DFT results

transition-state theory on rev-vdW-DF2//r²SCAN+rVV10 gives the ligand transfer F* + Hacac → acac* + HF, which hands acac to a top Al atom (originally bonded to 4 F and 2 O) on amorphous AlOF (simulation cell with a 1.39 nm² cross-section parallel to the surface) (remark: r2SCAN+rVV10 missed its lab check on barriers; a higher saddle may lie on the way; a lower path may exist; one site of one small amorphous model; the barrier may be largely the molecule's release from another site; the starting site has a lower form) a base-10 logarithm of the forward rate constant in s⁻¹ at 150 °C, with the adsorbed state as the initial state of -10.7, a base-10 logarithm of the forward rate constant in s⁻¹ at 250 °C, with the adsorbed state as the initial state of -6.2 and a base-10 logarithm of the forward rate constant in s⁻¹ at 350 °C, with the adsorbed state as the initial state of -3.2. transition-state theory on ωB97M-V//r²SCAN+rVV10 with a CCSD(T) cluster correction predicts that the reaction O-H* + O-BCl2* → (O)2BCl* + HCl (later ligand exchange; following O-H* + BCl3 → O-BCl2* + HCl; the grafted B is bonded to one O of the surface) on α-cristobalite SiO₂(101) surface with a single-silanol density of 4.9 nm⁻² (cell cross-section 1.63 nm² parallel to the surface) (remark: r2SCAN+rVV10 missed its lab check on barriers) has a decadic logarithm of the kinetic constant for passing over the barrier, k in s⁻¹, at 100 °C of -0.8, a decadic logarithm of the kinetic constant for passing over the barrier, k in s⁻¹, at 200 °C of 1.6, a decadic logarithm of the kinetic constant for passing over the barrier, k in s⁻¹, at 300 °C of 3.2 and a decadic logarithm of the kinetic constant for passing over the barrier, k in s⁻¹, at 400 °C of 4.2.